First-principles data

We ran r2SCAN on MnCoGa2 (space group P4/mmm) and found that its spin-spiral energy gain over the lowest collinear state is 0.0 meV per magnetic atom, its spin rotation per unit length along the spiral propagation direction is 0 ° per nm, its canting angle from collinear alignment of the spin spiral's closest spins that rotate relative to each other is 0.00 deg and its relative reduction in the energy cost of a spin twist due to competing magnetic couplings is 25 %.

We ran r²SCAN+U on MnLi₁₂O₇ (space group No. 166) and found that its spin-spiral energy gain over the lowest collinear state is 0.7 meV per magnetic atom, its real-space periodicity of the spiral magnetic order is 10 Å, its canting angle from collinear alignment of the spin spiral's closest spins that rotate relative to each other is 60 deg and its spin rotation per unit length along the spiral propagation direction is 373 ° per nm.

We ran r²SCAN+U on Cu4O3 (space group I41/amd) and found that its spin-spiral energy gain over the lowest collinear state is 0.0 meV per magnetic atom, its canting angle from collinear alignment of the spin spiral's closest spins that rotate relative to each other is 0.00 deg and its spin rotation per unit length along the spiral propagation direction is 0 ° per nm.

When WO₂ (space group No. 60) is calculated with r²SCAN+U, the spin-spiral energy gain over the lowest collinear state is 0.0 meV per magnetic atom, the spin rotation per unit length along the spiral propagation direction is 0 ° per nm, the canting angle from collinear alignment of the spin spiral's closest spins that rotate relative to each other is 0.00 deg and the relative reduction in the energy cost of a spin twist due to competing magnetic couplings is 20 %.

We ran PBEsol on Ba₁₀Ir₃O₂₀ (space group No. 5) and found that its spin-spiral energy gain over the lowest collinear state is 4.5 meV per magnetic atom.

We ran r2SCAN on Co₃Fe₂MnTa₄Si₂ (space group No. 38) and found that its spin-spiral energy gain over the lowest collinear state is 0.0 meV per magnetic atom, its spin rotation per unit length along the spiral propagation direction is 0 ° per nm and its canting angle from collinear alignment of the spin spiral's closest spins that rotate relative to each other is 0.00 deg.

We ran r²SCAN+U on ZnMnO2 (space group P3m1) and found that its spin-spiral energy gain over the lowest collinear state is 10.8 meV per magnetic atom, its spin rotation per unit length along the spiral propagation direction is 731 ° per nm, its real-space periodicity of the spiral magnetic order is 5 Å and its canting angle from collinear alignment of the spin spiral's closest spins that rotate relative to each other is 60 deg.

When CuPd₂Fe (space group No. 123) is calculated with r2SCAN, the spin-spiral energy gain over the lowest collinear state is 0.0 meV per magnetic atom, the spin rotation per unit length along the spiral propagation direction is 0 ° per nm, the canting angle from collinear alignment of the spin spiral's closest spins that rotate relative to each other is 0.00 deg and the relative reduction in the energy cost of a spin twist due to competing magnetic couplings is 70 %.